Simulation summary

rev-vdW-DF2 gives interstitial H in the Mo(111) subsurface (8 H adatoms per cell (15.5 nm⁻²), the most weakly bound one moved to its preferred subsurface site no deeper than 2.15 Å while the rest remain adsorbed) (remark: this method missed its lab check on pure metals) an energy with respect to surface-adsorbed H of 0.73 eV. RPBE on rescaled rev-vdW-DF2 geometries gives subsurface interstitial H under the Si-terminated MnP-type RhSi(011) surface (cell axes ordered b < a < c, 10.1 atoms/nm² of H (8 per cell), weakest-bound adatom at its most stable site with depth 2.15–4.3 Å, remaining adatoms on the surface) (remark: the same calculation in rev-vdW-DF2 missed its lab check on pure metals) an energy with respect to surface-adsorbed H of 1.08 eV. RPBE on rescaled rev-vdW-DF2 geometries predicts that subsurface interstitial H under the Ru(10-10) surface (the most weakly bound atom of an adsorbed layer of 10.1 H atoms/nm² (7 per cell), with the others left on the surface, most stable site up to 2.15 Å deep) (remark: the same calculation in rev-vdW-DF2 missed its lab check on pure metals) has an energy with respect to surface-adsorbed H of 0.82 eV. BEEF-vdW on rescaled rev-vdW-DF2 geometries gives interstitial H in the subsurface of Al/Ru-terminated RuAl(110) (adsorbate density 10.5 H nm⁻² (8/cell), lowest-energy position of the weakest-bound atom for depths from 2.15 to 4.3 Å, remaining adsorbates on the surface) (remark: the same calculation in rev-vdW-DF2 missed its lab check on pure metals) an energy with respect to surface-adsorbed H of 0.93 eV. r2SCAN+rVV10 on rescaled rev-vdW-DF2 geometries gives Al-terminated NiAl(100) with subsurface interstitial H (adsorbate density 10.6 H nm⁻² (7/cell), lowest-energy position of the weakest-bound atom for depths from 2.15 to 4.3 Å, remaining adsorbates on the surface) (remark: the same calculation in rev-vdW-DF2 missed its lab check on pure metals) an energy with respect to surface-adsorbed H of 0.89 eV.